Simulation summary

At the rev-vdW-DF2 level, trigonal PdReTe₄ in P3̄m1 shows a volume of 25.4 Å³ per atom.